| compound | symmetry | case | theory | calculated VBM–CBM gap [eV] |
|---|---|---|---|---|
| NbW2Mo (110) | #225 | 11.2 Å film | SOGGA | 0.00 |
| BiF2Cl | Cmcm | (001) surface, 3.6 Å film | vdW-DF3-opt1 | 3.09 |